DFT results

KCrSSe [R3m, rhombohedral] by GGA-PBE -> volume per atom 22.2 Å3/atom
L12 Pd3Au [Pm-3m, cubic], biaxially strained by -2% in the (110) plane by EAM (force field) -> volume per atom 15.1 Å3/atom